DFT results

Ge2AlTaO6 (space group #123) by DFT (PBEsol) => electron effective mass m* 0.24 m₀
SnGe7Se8 (space group #8), under biaxial strain of +2.4% in the (001) plane by r2SCAN+rVV10 => electron effective mass m* 0.28 m₀
Ge2ZnO3 (space group C2/m) by WC => electron effective mass m* 0.96 m₀
SnCdS2 (space group P-6m2), on the lattice of SnHgS2 by rev-vdW-DF2 (remark: doubtful: the gap is so narrow that the bands may be inverted) => electron effective mass m* 0.21 m₀
In2SeS (space group #31) by PBE+D3 => electron effective mass m* 0.31 m₀
PtP2SnSe6 (space group #5), uniaxial ε_[001] = +1%, ε⊥ = 0 by r2SCAN+rVV10 => electron effective mass m* 0.56 m₀
PdF2-type MgF2, under 10 GPa by DFT (PBE) => electron effective mass m* 0.51 m₀
ilmenite-type MnGeO3 (space group #148), under 5 GPa by LAK => electron effective mass m* 0.34 m₀
GaAlPSb (space group Pmm2) by DFT-LDA (remark: doubtful: the gap is so narrow that the bands may be inverted) => electron effective mass m* 0.15 m₀
Ag2CO3 (space group P21/m), +3.6% shear strain between [100] and [010] by DFT (PBE) => electron effective mass m* 0.74 m₀
6H-SiC (space group #186), under biaxial strain of +2% in the (0001) plane by GFN1-xTB (tight binding) => electron effective mass m* 0.62 m₀ [experiment: unstrained SiC (6H, P63mc): electron mass = 0.61 m_e]
Zr2PbSrO6 (space group #25), under biaxial strain of +1.6% in the (010) plane by DFT (PBE) (remark: doubtful) => electron effective mass m* 1.30 m₀
Li3SbO4 (space group #31) by RPBE => electron effective mass m* 0.59 m₀
NbYO4 (space group #115), under 8 GPa by DFT (PBE) (remark: doubtful) => electron effective mass m* 0.62 m₀
BaSr2Zr3O9 (space group P-3m1) by DFT (PBEsol) => electron effective mass m* 0.49 m₀
CaCO3 (space group #62), +2.4% (001) biaxial strain, out-of-plane dimension fixed by SCAN => electron effective mass m* 1.20 m₀
Ti2CaSr2O7 (space group #107), +2.25% (100) biaxial strain, out-of-plane dimension fixed by DFT (PBE) => electron effective mass m* 0.64 m₀
α-Rh2O3, under biaxial strain of +1% in the (10-10) plane by revTPSS => electron effective mass m* 2.46 m₀
Al2GaN3 (space group #156), +1.5% shear deformation between [11-20] and [1-100] by DFT (r2SCAN) => electron effective mass m* 0.26 m₀
AlYN2 (space group #166), under 12 GPa by DFT (PBEsol) => electron effective mass m* 0.29 m₀
cubic perovskite CdCsF3 by DFT (PBEsol) => electron effective mass m* 0.40 m₀
Ag2MgSiTe4 (space group #82) by MS2 (remark: doubtful) => electron effective mass m* 0.14 m₀
GaInSSe, 2D slab, biaxially strained in plane by -0.5% by MS2 => electron effective mass m* 0.22 m₀
CdZn3O4 (space group Cm), -1% uniaxial strain along [100] by RPBE => electron effective mass m* 0.10 m₀
Ba2AlTaO6 (space group P4/mmm), +1% biaxial strain in the (100) plane by DFT (PBEsol) (remark: doubtful) => electron effective mass m* 0.42 m₀
Zn2HfGeO6 (space group R3) by revPBE => electron effective mass m* 0.31 m₀
InKCs2I6 (space group #225), +2.4% (001) biaxial strain, out-of-plane dimension fixed by DFT (r2SCAN) => electron effective mass m* 0.39 m₀
ZrSn3S8 (space group R-3m) by AM05 => electron effective mass m* 0.46 m₀
GaIn2BAs4 (space group #82), under biaxial strain of -2% in the (100) plane by DFT (PBEsol) => electron effective mass m* 0.04 m₀
Sc3TaO7 (space group C2221) by DFT (PBEsol) => electron effective mass m* 1.51 m₀
VTaLiNaO6 (space group #146), under biaxial strain of -2.4% in the (11-20) plane by DFT (PBE) => electron effective mass m* 1.27 m₀
BaSrMg4As4 (space group P-3m1) by GLLB-SC => electron effective mass m* 0.50 m₀